Simulation summary

* the reaction Mo(N(CH3)2)4* → Mo(N(CH3)2)3* + N(CH3)2* on Mo(110) precovered with 11.4 O per nm², 1.75 nm² cell: r²SCAN+rVV10//rev-vdW-DF2 (remark: the same calculation in rev-vdW-DF2 missed its lab check on clean surfaces' barriers; the layer has a lower arrangement that the search missed; the saddle has no imaginary mode on a rigid slab; the layer rearranges into a higher form than its reference, and a lower one may exist; getting through the layer probably has a higher barrier; it binds differently on the clean surface) TS energy shift, covered minus clean surface, gas-referenced 2.03 eV